1. SnGe (R3m): r2SCAN D(E) averaged from about 0.2 eV below to about 0.2 eV above E_F 0.079 states/eV per atom
2. Nb2Se5 (I4/mmm), at 6 GPa: PBEsol D(E) averaged from about 0.2 eV below to about 0.2 eV above E_F 0.706 states/eV per atom
3. CoPtPdNi (Pm), biaxial ε_∥ = -1%, (001) plane: PBE D(E) averaged from about 0.2 eV below to about 0.2 eV above E_F 1.208 states/eV per atom, spin polarization P close to the Fermi level -66.60 %, largest atomic spin magnetic moment 1.896 μB
4. TiMoRu2 (P4/mmm): PBEsol D(E) averaged from about 0.2 eV below to about 0.2 eV above E_F 0.753 states/eV per atom, mean Fermi velocity ⟨v_F⟩ 4.357 10⁵ m/s, modulus of rigidity (Hill average) 110.8 GPa, Hill Young's modulus E_H 292.1 GPa, single-crystal elastic constant C11 446.5 GPa, single-crystal elastic constant C12 147.7 GPa